| Formula | Symmetry | Case | Method | Remark | Result |
|---|---|---|---|---|---|
| bare NiAl(110) | - | ordered monolayer of the carboxylic acid C13H26O2 (R-COOH → RCOO* + ½ H2, R = dodecyl) | optB88-vdW on rev-vdW-DF2 geometries | this kind of calculation missed its lab check | coverage Γ with the lowest energy per adsorbed molecule (3.46 or 4.33) 4.33 molecules/nm² |
| one additional Br atom incorporated in an amorphous TiSi matrix | - | in one cell, at the highest saddle of the easiest endless path, with nearby atoms Ti 2.40, Ti 2.42, Ti 2.47, Ti 2.68, Ti 3.00 Å away | r²SCAN | a learned potential made the glass | Bader effective charge of Br -0.86 e; estimated bromine partial volume v_Br 29.1 Å3; ΔM on Br incorporation 0.83 μB; displacement of the most displaced host atom (Si) 2.49 Å |
| H3PO4 attack on an AlF2(H2O)-NHAl(OH)2(H2O) cluster representing AlN with Al–N bond rupture in aqueous medium | - | 3 additional explicit waters, etchant concentration 1 mol/L, via initial coordination of the entering group to the metal | PBE0-D3(BJ)/SMD//B3LYP-D4 | this method missed its lab check; no saddle was found, so a constrained structure stands in for it; includes the metal's uptake of water; the metal may hold too few waters; forms with a further bridge, which can be much lower, were left out | Gibbs energy of the Al–N cleavage transition state (TS2) at 25 °C measured from the reactants at infinite separation 9.0 kJ mol⁻¹ |
| low-cristobalite SiO2(101) carrying 4.9 single (Q³) SiOH groups per 100 Å² | - | reaction O-H* + Al(OMe)3 → O-Al(OMe)2* + MeOH (first ligand exchange), simulation cell of area 1.63 nm² | HSE06-D3(BJ)//r²SCAN+rVV10 | - | energy of the slab's lowest unoccupied state relative to the vacuum level after reaction and removal of any gas-phase product -1.35 eV |
| reaction Cu(P(CH3)3)(Cp)* → Cu(P(CH3)3)* + (Cp)* on Al-terminated θ-CuAl2(001) precovered with 16.4 H per nm² | - | A = 1.83 nm² | optB88-vdW//rev-vdW-DF2 | the same calculation in rev-vdW-DF2 missed its lab check on clean surfaces' barriers; the saddle has no imaginary mode on a rigid slab; the surface itself rearranges; may include a further rebuilding of the surface; any barrier to entering the layer is left out | transition-state level on the energy profile, with the gas-phase reactant as zero -0.78 eV |
| Rh(111) (clean surface) | - | C atom (in CO; bonded to O, and to 3 Rh of the surface) of reacted Cr(CO)6 (split into C4CrO4 (on Rh) and 2 × CO (on Rh)), surface concentration Γ = 1.01 nm⁻² | PBEsol ΔSCF on r²SCAN+rVV10 geometries | its lab check passed, but had no case like this; other products may be lower | binding energy of the C 1s photoemission line (zero at the Fermi level, calibrated using one measured line) 285.39 eV |
| amorphous InGaZnO4 | - | In atom (neighbours O at 2.11, 2.12, 2.19, 2.19 and 2.30 Å; nearest metal Zn at 3.09 Å; 4.18 Å from the defect) at an O vacancy with one H 2.7 Å away (charge 0; as H on metal; the missing O was bonded to 1 In, 1 Ga and 1 Zn; the metals nearest to the vacant site are In at 2.0 Å, Zn at 2.1 Å, Zn at 2.3 Å, Zn at 3.1 Å and In at 3.2 Å) | LAK on r²SCAN geometries | a learned potential made the glass; the structure isn't a minimum in HSE06; it may ionize in a larger cell; this form is never the stable one in HSE06 | s-like net spin within the atom's PAW radius 0.004 electrons; atomic p spin population (PAW sphere) 0.001 electrons; d component of the site-projected spin magnetisation (PAW sphere) 0.000 electrons |
| Si(100)-(2×1), with one F on each dimer atom | - | etch step (*O)(*Si)(*SiF)SiF + F(g) → (*O)(*SiF)SiF2 + *Si• (F• breaking the Si-Si back bond; O inserted in one of its back bonds), 1.18 nm² cell | rev-vdW-DF2//r²SCAN+rVV10 | not checked against measurements; its electronic state is in doubt | reaction energy from the separated reactants to the product -4.52 eV |
| gaseous PdH | - | name: palladium monohydride | binary-encounter-Bethe (BEB) theory on G0W0 levels//ωB97X-D3(BJ) | not checked against measurements | electron-impact ionization rate constant (Maxwellian EEDF, Te = 2 eV) 4.7e-16 m³/s; electron-impact ionization rate constant (Maxwellian EEDF, Te = 3 eV) 3e-15 m³/s; electron-impact ionization rate constant (Maxwellian EEDF, Te = 5 eV) 1.6e-14 m³/s; electron-impact ionization rate constant (Maxwellian EEDF, Te = 10 eV) 6.5e-14 m³/s |
| AlN(10-10) with one OH on each surface Al atom and one H on each surface N atom | - | Al atom (bonded to 3 C, and to O of the surface) of intact adsorbed AlMe3, surface concentration Γ = 1.08 nm⁻² | PBEsol ΔSCF on r²SCAN+rVV10 geometries | not checked against measurements; the surface is metastable, as it has a lower form | aluminum 2p3/2 core-electron binding energy shift (ΔCEBE) from Al bonded to 3 C in an isolated Al(CH₃)₃ molecule -2.53 eV |
| stack of α-In2Se3 (fourfold side up), α-In2Se3 (fourfold side down) and α-In2Se3 (fourfold side down) (bottom to top) in AcBbA CaAbC BcCaB stacking | - | stacking written from the bottom layer up, anion sites capitalized | LDA | not checked against measurements; rough, as the gap is nearly or fully closed | Ev vs. top-surface vacuum level -6.485 eV; vacuum-aligned CBM (top-side vacuum reference) -6.564 eV |
| unmodified platinum (111) | - | ordered monolayer of the alkyne C8H6 (R-C≡CH → RCC* + ½ H2, R = phenyl), 4.28 molecules per square nanometre, with 2 in the computational cell | BEEF-vdW on rev-vdW-DF2 geometries | not checked against measurements | reaction energy per molecule relative to the uncoated surface and gas-phase molecules (negative = favorable) -0.94 eV; bare-surface work function Φ0 5.92 eV |
| AlCl4* → AlCl3* + Cl* over the clean Al-terminated D023-ZrAl3(110) surface | - | - | optB88-vdW//rev-vdW-DF2 | this method puts whole depositions too far uphill | reaction energy with each species adsorbed separately -0.43 eV |
| Ti at the Σ5 (210)[001] symmetric tilt grain boundary in bcc W | - | one solute atom per 0.90 nm² | r²SCAN | this method missed its lab check | min E_seg vs. substitutional solute in bulk W (E_seg < 0: segregation favored) -0.09 eV |
| Ru (elemental ruthenium) | P63/mmc, No. 194 | ordered alloy with V substituting for 1 of 16 Ru atoms, Ru15V (P-6m2), uncharged cell | r²SCAN | - | mean a-axis lattice parameter in terms of the host cell 2.701 Å; average lattice constant ⟨c⟩ in terms of the host cell 4.264 Å |
| gaseous MnCp(CO)(N2) | - | name: carbonyl(cyclopentadienyl)(dinitrogen)manganese | G0W0@ωB97X-D3(BJ)//ωB97X-D3(BJ) | not checked against measurements; a ground state's spin is unsure | BE of occupied level 13 (levels counted from the highest, degeneracies grouped) 14.6 eV; BE of occupied level 14 (levels counted from the highest, degeneracies grouped) 14.7 eV; BE of occupied level 15 (levels counted from the highest, degeneracies grouped) 14.8 eV; BE of occupied level 16 (levels counted from the highest, degeneracies grouped) 16.0 eV; BE of occupied level 17 (levels counted from the highest, degeneracies grouped) 16.5 eV; BE of occupied level 18 (levels counted from the highest, degeneracies grouped) 17.7 eV |
| beta-Si3N4 | P63/m | Ge on Si's site next to P on Si's site, charge 0, spin 1/2, about C1 symmetry, nucleus: Si with 4 N at 1.74 Å, 4.52 Å from the atom with the most spin | PBEsol on HSE06 geometries | this charge is never the stable one; the isotropic part lacks core polarization | isotropic part of the ²⁹Si hyperfine tensor -19.1 MHz; anisotropic part b of the silicon-29 hyperfine interaction (where A∥ = a + 2b) -0.86 MHz |
| MoI4 on the Si-terminated (110) surface of Mo3Si precovered with 14.8 H/nm² | - | A = 1.35 nm² | RPBE//rev-vdW-DF2 | the same calculation in rev-vdW-DF2 missed its lab check on clean surfaces; the layer rearranges into a higher form than its reference, and a lower one may exist; an adsorbed state may be short-lived | adsorption energy (negative values indicate binding) -1.09 eV |
| H2S-covered zinc-blende ZnS(110) (one H2S per top Zn), a third of them dissociated into SH and H | - | etch step *Zn + *SH + HF(g) + H2O(g) → *Zn-F + H2O(g) + H2S(g) (HF turning SH into H2S, with H2O as the proton's relay), cell area 1.22 nm² | RPBE//r²SCAN+rVV10 | not checked against measurements; a lower path may exist; the reference surface relaxed to a lower form | ΔE‡ relative to the adsorbed state 1.23 eV; transition-state energy vs. reactants at infinite separation 0.72 eV |
| GaAs(110) surface without adsorbates | - | reaction Ga(CH3)3(g) → Ga(CH3)2* + CH3* (dissociative adsorption; Ga(CH3)2 goes to the Sb atom and CH3 to the Ga atom) at two bonded surface atoms (bare Ga and bare Sb), surface supercell of 1.35 nm² | r²SCAN+rVV10 | - | zero-point energy correction to the activation energy from the adsorbed state 0.01 eV; ZPE(TS) − ZPE(separated reactants) 0.06 eV; ΔZPE_ads before reaction 0.05 eV; zero-point vibrational energy (ZPVE) correction to the reaction energy of the product relative to the separated reactants 0.06 eV |
| Ge(100)-(2×1), with one OH and one H on each dimer, and every OH on the same side of the row | - | etch step (*Ge)2(*GeH)Ge(OH) + HBr(g) → (*Ge)2GeBr(OH) + *GeH2 (HBr breaking the Ge-Ge dimer bond), at the Ge that starts bonded to O at 1.80, Ge at 2.44, Ge at 2.45 and Ge at 2.51 Å, whose 2.51 Å bond breaks, 1.28 nm² cell | transition-state theory on RPBE//r²SCAN+rVV10 | r2SCAN+rVV10 missed its lab check on barriers; a higher saddle may lie on the way | log10 of the reaction rate per free site in s⁻¹ from the gas phase at 1 Torr and 250 °C -8.7; log10 of the reaction rate per free site in s⁻¹ from the gas phase at 1 Torr and 600 °C -4.1 |
| C54-TiSi2(111) surface step SiCl4(a) → SiCl3(a) + Cl(a) (Si-terminated, 3.7 N(CH3)2/nm² preadsorbed) | - | A = 1.36 nm² | harmonic transition-state theory on RPBE//rev-vdW-DF2 | the barrier may be too high, as the path starts above the reactants' lowest state; may be too fast, as any rise to the separated fragments isn't counted | log10 of the reactive sticking coefficient at 300 °C, neglecting site blocking by the layer -23.7 |
| WSi2 | I4/mmm | W on Si's site paired with one Si vacancy | r²SCAN | this method missed its lab check on diffusion in compounds; uses lower magnetic states in which it wasn't relaxed; may not be converged with the cell's size | effective formation energy at 300 °C and exact stoichiometry 5.41 eV |
| single Na adatom on clean RuAl(110) | - | - | RPBE | the same calculation in r2SCAN+rVV10 missed its lab check on metal adatoms | adsorption energy relative to the free atom (negative = bound) -1.860 eV |
| hexagonal Pd2Si (dipalladium silicide) | P-62m, No. 189 | Ag solute, rich limits from the elemental reference phases or the onset of spontaneous vacancy formation, neglecting secondary compound phases | RPBE on r²SCAN geometries | the same calculation in r2SCAN missed its lab check | activation energy for Pd-vacancy-mediated diffusion at equilibrium under Pd-rich conditions, referenced to the most stable site 3.72 eV; Si-rich equilibrium activation enthalpy of diffusion via V_Pd, with its most stable site as the zero of energy 1.54 eV |
| an Al vacancy near the interface of pseudomorphic Al0.5Ga0.5N on GaN(0001) | - | 3.5 Å into the Al0.5Ga0.5N from interface 2, the N face, (000-1), of GaN against Al0.5Ga0.5N, at a site bonded to 4 N | HSE06 | one site in one model; this method missed its lab check | Fermi level position above the Al0.5Ga0.5N VBM where the stable charge state changes between -1 and -2 2.11 eV; trap level (-1/-2) below EC of Al0.5Ga0.5N 2.04 eV; Fermi level position above the GaN VBM where the stable charge state changes between -2 and -3 2.06 eV; trap level (-2/-3) below EC of GaN 1.15 eV; Fermi level position above the Al0.5Ga0.5N VBM where the stable charge state changes between -2 and -3 2.48 eV; trap level (-2/-3) below EC of Al0.5Ga0.5N 1.67 eV |
| CH3OH* dissociation into CH3* and OH* on Mo(321) with 1.2 preadsorbed C6H6 per nm² | - | A = 1.67 nm² | harmonic transition-state theory on rev-vdW-DF2 | this method missed its lab check on clean surfaces' barriers; any barrier to entering the layer is left out | log10 of the reactive sticking coefficient at 300 °C, neglecting site blocking by the layer -0.4 |
| gaseous MnCp(CO)(NH3) | - | name: ammine(carbonyl)(cyclopentadienyl)manganese | ωB97M-V//ωB97X-D3(BJ) | a ground state's spin is unsure | energy change of the cation on relaxation from the neutral geometry -0.58 eV |
| bixbyite diindium trioxide | Ia-3, No. 206 | V_O-V_In, In sublattice position coordinated by 6 O atoms, mean separation 2.19 Å, total spin magnetization 1 μB (charge state +2), 0 μB (charge state +1) | HSE06 | one charge is never the lowest (negative U); a lower electronic state was found; the host also self-traps holes; such barriers missed their lab check, and real ones can be far lower | Marcus barrier height for hole trapping at the defect with charge +1 0.01 eV |
| Pr-doped monoclinic Hf0.5Zr0.5O2 (P21/c) with Pr on 18.8% of cation sites and charge-compensating vacancies on 4.69% of O sites | - | fully relaxed Hf13Zr13Pr6O61 supercell, one special quasi-random structure | PBEsol | not checked against measurements; the monoclinic phase is strongly distorted | short lattice constant of the pseudocubic cell 5.219 Å; intermediate pseudo-cubic cell parameter 5.254 Å; largest pseudocubic lattice parameter 5.364 Å |
| interstitial H in amorphous In-W oxide (In:W = 14:1) | - | 156-atom sample no. 3 | HSE06 (relaxed in HSE06) + transition-state theory with r²SCAN prefactors | a learned potential made the glass; the activation energy is too high, to judge by measurements on In-Ga-Zn oxides | defect diffusivity at 100 °C in charge state +1, as log10(D in cm²/s) -19.2; defect diffusivity at 200 °C in charge state +1, as log10(D in cm²/s) -15.5; defect diffusivity at 300 °C in charge state +1, as log10(D in cm²/s) -13.1; defect diffusivity at 400 °C in charge state +1, as log10(D in cm²/s) -11.4 |
| amorphous gallium zinc oxide with an atomic Ga:Zn ratio of 1:5 | - | O atom (bonded to 2 Ga and 1 Zn; 2.88 Å from the defect) at an O vacancy (charge 0; the missing O was bonded to 1 Ga and 3 Zn; nearest metals Ga at 1.6 Å, Zn at 1.7 Å, Zn at 2.6 Å, Zn at 2.8 Å and Ga at 3.2 Å) | r²SCAN | such values missed their lab check; a learned potential made the glass | C_Q (e²qQ/h) of ¹⁷O 5.62 MHz; asymmetry parameter η of the electric field gradient tensor 0.66 |